First-principles data

Q: What does HISS give for ordered Cd₀.₄Zn₀.₆S₀.₂Te₀.₈ in R3m, no. 160?
A: The theoretical minimum vertical band gap is 1.405 eV and the hole effective mass m_h* harmonically averaged over directions is 0.294 m₀.

Task: estimate the optB88-vdW result for AlAuLiCa in Cmc2₁, no. 36.
Answer: theoretical band-gap energy 0.00 eV

Q: What does HSE06+D3(BJ) give for Ti₂SiPTe₂ in P-4m2, no. 115?
A: The E_form is -0.89 eV/atom.

Q: What does GGA-PBEsol give for Hf2S in P63/mmc (-2.4% biaxial strain in the (10-10) plane)?
A: The theoretical band-gap energy is 0.00 eV.